DFT results

crystal, system, theory, remark, change in adsorption energy from the clean surface (positive if weaker) [eV]
Ru(PhEt)(chd) adsorbed on Ru(10-15) precovered with 1.2 PhEt per nm², "1.69 nm² cell, PhEt: ethylbenzene, chd: 1,3-cyclohexadiene", RPBE//rev-vdW-DF2, "the same calculation in rev-vdW-DF2 missed its lab check on clean surfaces; an adsorbate's ring lies on the surface, and has nearly left its metal; a bond is so stretched that an adsorbate may be little more than its pieces; an adsorbed state may be short-lived", 0.85